Computed values

| Formula | Space group | System | Method | Remark | Result |
|---|---|---|---|---|---|
| WN (tungsten mononitride) | Pm-3m | C in an interstitial position ($\mathrm{C_{i}}$), CH$_4$ and H$_2$ partial pressures of 1 bar each, compound formation neglected | PBEsol on rescaled r2SCAN geometries | not checked against measurements; beyond the dilute limit, so only a formal value | log10 of the solubility in C atoms per host atom (800 °C) -0.6 |
| initially bare W(110), after adding 14.2 O per nm² | - | one impact of a neutral 15 eV Ar atom, incident along the normal, aimed at a point 0.1 Å from the highest atom, which is O, on a line that passes 0.11 Å from O 1.2 Å above the top and 1.60 Å from W at the top, slab at 0 K, depths below the host's highest atom, negative above it | r2SCAN molecular dynamics | one trajectory, not a mean | kinetic energy of the projectile (at 91.1 fs) 3.71 eV; kinetic energy of the projectile (at 105.8 fs) 4.08 eV; kinetic energy of the projectile (at 120.4 fs) 4.08 eV |
| bare α-quartz SiO$_2$(0001) closed by siloxane bridges | - | etch step (*O)2SiF2 + HCl(g) → (*O)SiClF2 + *OH (HCl breaking the Si-O back bond; once the site has reacted with 2 HF), 1.44 nm² slab model | RPBE//r2SCAN+rVV10 | not checked against measurements | adsorption energy before reaction (negative if bound) 0.07 eV; reaction energy (from the separated reactants to the product) 0.47 eV; reaction energy (from the separated reactants to the product, at the best site found) 0.09 eV |
| decomposition of adsorbed Ni(PF$_3$)$_4$ to adsorbed Ni(PF$_3$)$_3$ and PF$_3$ over Ni/Si-terminated NiSi(111) with 2.6 preadsorbed silicon atoms per square nanometer | - | lateral cell area: 1.54 nm² | harmonic transition-state theory on r2SCAN+rVV10//rev-vdW-DF2 | the same calculation in rev-vdW-DF2 missed its lab check on clean surfaces' barriers; may be too fast, as any rise to the separated fragments isn't counted | log10 of the forward rate constant in s⁻¹ (200 °C) 0.9; log10 of the forward rate constant in s⁻¹ (300 °C) 3.0; log10 of the forward rate constant in s⁻¹ (400 °C) 4.5; log10 of the reaction probability per collision from the gas (300 °C) -8.9 |
| a-InGaZnO$_4$ cooled at a rate of 3 × 10¹² K/s | - | O atom (neighbours Zn at 1.96 Å (which has 5 O), Zn at 2.01 Å (4 O), Zn at 2.09 Å (4 O), In at 2.13 Å (5 O)), no defects, quench #7, broadening = 1 eV, energy calibrated to expt. ZnO peak | LAK with a full core hole on r2SCAN geometries | such values missed their lab check; a learned potential made the glass | onset of the O K-edge absorption (where the cross-section reaches 0.25 Mb) 532.05 eV; centroid of the O K-edge absorption (over 528 to 548 eV) 538.31 eV; peak energy of the O K-edge absorption (1st of 4 peaks) 534.3 eV; peak energy of the O K-edge absorption (2nd of 4 peaks) 537.6 eV; peak energy of the O K-edge absorption (3rd of 4 peaks) 540.3 eV; peak energy of the O K-edge absorption (4th of 4 peaks) 545.6 eV |
| gas-phase dissociative ionization e⁻ + P(NH2)(NHtBu)2 → P(NHtBu)2 + NH2⁺ + 2 e⁻ | - | - | r2SCAN-D4//ωB97X-D3(BJ) | not checked against measurements | thermochemical threshold energy at 0 K 14.23 eV |
| one Cd atom on a free-standing 1H-TaS$_2$ sheet with an O impurity on one S site of the upper surface | - | TS for passing through the sheet | rev-vdW-DF2 | - | shortest Cd-Ta distance 2.99 Å; deformation energy of the sheet 5.06 eV |
| Ru(0001) with 0.25 ML of O in hcp hollows, (2×2) | - | band of the Ti-Cl stretch of Cl bonded to Ti (one mode per cell) at the reacting site after the step TiCl4 → TiCl3* + Cl*, A$_{cell}$ = 1.0 nm² | DFT-PBEsol | such values missed their lab check in r2SCAN+rVV10; the product may have lower forms | harmonic wavenumber 432 cm-1 |
| the reaction CH2* → CH* + H* on Si/Ti-terminated Ti5Si3(0001) | - | - | harmonic transition-state theory on r2SCAN+rVV10//rev-vdW-DF2 | the same calculation in rev-vdW-DF2 missed its lab check on barriers; run without spin, with rev-vdW-DF2's change with spin added; the program warned about an electronic state | log10 of the forward rate constant in s⁻¹ (200 °C) 7.8; log10 of the forward rate constant in s⁻¹ (300 °C) 8.6; log10 of the forward rate constant in s⁻¹ (400 °C) 9.2; log10 of the backward rate constant in s⁻¹ (300 °C, per site at unit coverages) -1.4 |
| aqueous cleavage of the Zn-O bond of Zn(OH)(H2O)2-OIn(OH)2(H2O) (a cluster model of an oxide of In, Ga, Zn or Sn, such as IGZO or ITO) by H2O2 (keeping its O-O bond) | - | 1 M etchant, 3 more waters treated explicitly, bond from the metal to the incoming group forms first | r2SCAN-D4/SMD//B3LYP-D4 | this method missed its lab check; includes the metal's uptake of water; the metal may hold too few waters; forms with a further bridge, which can be much lower, were left out | Gibbs energy of the reactant complex relative to the separated reactants (25 °C) -27.3 kJ/mol; Gibbs energy of the first transition state relative to the separated reactants (Zn-O forms, 25 °C) -14.1 kJ/mol; Gibbs energy of the first intermediate relative to the separated reactants (with the bond whole and a new group other than water on the metal, 25 °C) -23.7 kJ/mol; Gibbs energy of the second transition state relative to the separated reactants (H transfer, 25 °C) -25.6 kJ/mol; Gibbs energy of the second intermediate relative to the separated reactants (with the bond whole and a new group other than water on the metal, 25 °C) -22.7 kJ/mol; Gibbs energy of the third transition state relative to the separated reactants (Zn-O breaks, 25 °C) 3.9 kJ/mol |
| clean rhenium (0001) surface | - | ordered monolayer of the amine C4H11N (R-NH2 → RNH2*, R = butyl), 3.81 molecules/nm², 1 per cell | rev-vdW-DF2 | this kind of calculation missed its lab check | monolayer thickness (from the uncoated surface's top atom to the molecules', not counting H) 5.5 Å |
| non-crystalline In–Ga–Zn oxide with [In]:[Ga]:[Zn] = 3:2:1 | - | In atom (bonded to 6 O at 2.10 to 2.52 Å), quenched structure 7, no defects | DFT-r2SCAN | such values missed their lab check, which had only other elements; a learned potential made the glass; the sign means little, as η is near 1 | quadrupole coupling C_Q of ¹¹⁵In -199 MHz; field-gradient asymmetry η 0.94 |
| (NH$_2$ + H)/GaN(10-10) (1 NH$_2$ per top Ga site, 1 H per top N site) | - | etch step *NH + HBr(g) → Br (held as an anion, near the surface but with no covalent bond to it) + *NH-H (HBr splitting its H-Br bond), 0.99 nm² slab model | HSE06-D3(BJ)//r2SCAN+rVV10 | - | computed gap of the thin slab with its surface states (before the step) 3.57 eV; highest occupied level of the slab (before the step, relative to vacuum) -5.73 eV; lowest unoccupied level of the slab (before the step, relative to vacuum) -2.15 eV; computed gap of the thin slab with its surface states (with the products adsorbed) 2.91 eV |
| 4H-carborundum | - | substitutional Be impurity at the Si site next to F in an interstitial position ($\mathrm{Be_{Si}}$–$\mathrm{F_{i}}$), 4H polytype, charge 0, spin 1/2, on the hexagonal site of Si, about Cs symmetry, nucleus: Si with 4 C at 1.85 to 1.91 Å, 1.85 Å from the atom with the most spin, mean of 2 alike | r2SCAN on HSE06 geometries | the isotropic part lacks core polarization | isotropic ²⁹Si hyperfine coupling a 29.9 MHz; axial ²⁹Si hyperfine coupling b (A∥ = a + 2b) 0.48 MHz |
| amorphous Ga-Zn oxide (Ga:Zn = 1:1) | - | Ga atom (with a share of the trapped electrons; neighbours O at 1.93, 1.93 and 1.96 Å; nearest metal Zn at 2.38 Å; 4.32 Å from the defect) at interstitial H (charge -1; as a hydroxyl; nearest metals Ga at 2.3 Å, Zn at 2.4 Å, Zn at 2.6 Å, Zn at 2.7 Å and Zn at 2.9 Å) | HSE06 ΔSCF on r2SCAN geometries | not checked against measurements; a learned potential made the glass; metals trap two of the electrons; without the cell's charged background, about 0.2 eV higher per unit of positive charge | core-level Ga 2p binding-energy shift (relative to its element's mean in the defect-free film) -0.57 eV |
| single F-for-O substitution in an amorphous oxide with cation composition In:Ga:Zn = 4:1:1 | - | site average | DFT-HSE06 | a learned potential made the glass; not checked against measurements; a lower hop is often missed; one hop doesn't show how mobile it is | lowest single-hop barrier (charge +1, F moves to another place) 1.63 eV |
| bilayer of PtSSe (Se-Pt-S from the bottom) on H-MoTe2 in AbA AcB stacking | - | stacking notation starts at the bottom, capitals mark anions, common in-plane lattice imposed on the layers | HSE06-D3(BJ) on r2SCAN+rVV10 geometries | not checked against measurements; sensitive to the layer spacing, which this method didn't relax | energy relative to AbA BaC stacking 160.62 meV per unit cell |
| cubic yttrium(III) oxide | Ia-3 | Fe in an interstitial position ($\mathrm{Fe_{i}}$), lowest-energy structure on the migration pathway | DFT-PBEsol | not checked against measurements | relaxation volume (charge +3, Fermi level at the valence band top) 15.3 Å³; relaxation volume (charge +3, Fermi level at the conduction band bottom) 27.6 Å³ |
| HCOOH* → COOH* + H* on Mo(110) precovered with 10.7 CO/nm² | - | lateral cell area: 1.12 nm² | rev-vdW-DF2 | this method missed its lab check on clean surfaces' barriers; the barrier may be too high, as the path starts above the reactants' lowest state; any barrier to entering the layer is left out | energy of the transition state relative to the gas-phase reactant 0.16 eV |
| monoclinic hafnium dioxide | P2$_1$/c | substitutional Ba impurity at the Hf site next to a substitutional F impurity at the O site ($\mathrm{Ba_{Hf}}$–$\mathrm{F_{O}}$), charge 0, spin 1/2, on the O site with 3 Hf at a mean 2.08 Å, about C1 symmetry, nucleus: Hf with 8 O at 2.04 to 2.88 Å, 2.16 Å from the atom with the most spin | r2SCAN on HSE06 geometries | this charge is never the stable one | net spin on the atom (in its Voronoi cell) -0.007 electrons |
| gas-phase protolysis TiCpCl3 + HI → TiCl3I + CpH | - | - | ωB97X-D3(BJ) | - | reaction entropy at 298 K and 1 bar 20.0 J/(mol K); zero-point contribution to the reaction enthalpy 7.5 kJ/mol |
| wurtzite aluminium nitride | - | substitutional Zr impurity at the Al site next to a substitutional Zr impurity at the Al site ($\mathrm{Zr_{Al}}$–$\mathrm{Zr_{Al}}$), charge +1, spin 1/2, about Cs symmetry, nucleus: Zr with 4 N at 2.04 to 2.09 Å, part of the defect and with the most spin, mean of 2 alike | DFT-HSE06 | - | net spin on the atom (in its Voronoi cell) 0.299 electrons; net s spin on the atom (in its PAW sphere) 0.021 electrons; net p spin on the atom (in its PAW sphere) 0.013 electrons; net d spin on the atom (in its PAW sphere) 0.143 electrons; net f spin on the atom (in its PAW sphere) 0.002 electrons |
| polar o-phase (Pca21) HfO$_2$ (111) film with 6 layers of metal ions and vacuum on both sides | - | polar axis c, 1 × (OH⁻ on +P face, H⁺ on −P face) per 45 Å² cell, 2 Al on Hf sites and 1 O vacancy per cell, dopants in the outermost cation plane on the negative side | r2SCAN+rVV10 | not checked against measurements; includes a lasting rearrangement of the host | mean change on doping in the bond vectors of cation layer 1 (counted from the polarization's positive face) 0.00 Å; mean change on doping in the bond vectors of cation layer 2 (counted from the polarization's positive face) 0.00 Å; mean change on doping in the bond vectors of cation layer 3 (counted from the polarization's positive face) 0.01 Å; mean change on doping in the bond vectors of cation layer 4 (counted from the polarization's positive face) 0.03 Å; mean change on doping in the bond vectors of cation layer 5 (counted from the polarization's positive face) 0.12 Å; mean change on doping in the bond vectors of cation layer 6 (counted from the polarization's positive face) 0.69 Å |
| PtAl$_2$ (platinum dialuminide) | Fm-3m | Ag dissolved, rich limits from the elemental reference phases or the onset of spontaneous vacancy formation, neglecting secondary compound phases | DFT-r2SCAN | this method missed its lab check | equilibrium activation energy of diffusion by Al vacancies, from its most stable site (Pt-rich) 1.98 eV; equilibrium activation energy of diffusion by Al vacancies, from its most stable site (Al-rich) 5.28 eV |